| formula | symmetry | case | method | calculated band gap [eV] | lab value |
|---|---|---|---|---|---|
| PbZrSn2O8 | No. 35 | - | GGA-PBEsol | 1.09 | - |
| wurtzite indium antimonide | - | - | HSEsol | 0.00 | InSb (ZnS type, F-43m): band gap = 0.17 eV (298 K) |
| Al3BN4 | P-43m | - | PBE0 | 5.33 | - |
| YbBiSb | No. 38 | (010) face, 9.1 Å film | r²SCAN | 0.00 | - |